Calculated properties

r2SCAN meta-GGA predicts that Al<sub>3</sub>Ag<sub>3</sub>Ca [#11] has a real permittivity ε′ at 633 nm of -6.4 and an imaginary part of the dielectric function at 633 nm of 28.